Simulation summary

Ta on Zr's site in monoclinic ZrO2 (P21/c) (charge +1) was studied in r2SCAN, where its Bader charge of Zr (one atom 3.6 Å from the defect's centre) equals 2.67 e, its Bader charge of O (one atom 3.6 Å from the defect's centre) equals -1.30 e and its Bader charge of Zr (one atom 3.9 Å from the defect's centre) equals 2.67 e. A substitutional strontium impurity at the hafnium site (SrHf) in ZrHfO₄ (Pc, no. 7) (polar orthorhombic phase, Hf and Zr in alternate (001) planes, charge -2, atom: Zr with 7 O at 1.99 to 2.36 Å, 3.7 Å from the defect) was studied in r2SCAN, where its Bader charge of Zr (ground state) equals 2.65 e and its change in the Bader charge of Zr (from the perfect crystal) equals -0.02 e.